Computed values

gaseous MeCH=NH, name: ethanimine
functional: binary-encounter-Bethe (BEB) theory on Hartree-Fock orbitals with an ωB97M-V threshold
peak electron-impact total ionization cross section (TICS): 7.17 Å²

gaseous Sc(OMe), name: methoxoscandium
functional: binary-encounter-Bethe (BEB) theory on Hartree-Fock orbitals with an ωB97M-V threshold
remark: not checked against measurements; its ionization threshold is unsure; Hartree-Fock's electronic state may differ from DFT's
peak electron-impact total ionization cross section (TICS): 9.50 Å²
electron ionization (EI) cross-section peak energy: 60 eV